Interstitial Ir (Ir_i) in beta-Si3N4 (charge +1, spin 1, about S6 symmetry, nucleus: Ir with 6 N at 2.46 Å and 6 Si at 2.81 Å, part of the defect and with the most spin) was studied in DD-PBE0 on HSE06 geometries (remark: transition-metal guests' couplings missed their lab check; much of the isotropic part may be the PAW potential's error; the PAW potential made test molecules' isotropic parts too large; the orbital term is left out, and may be large; the isotropic part lacks core polarization), where its isotropic hyperfine constant a_iso of iridium-193 equals -171 MHz.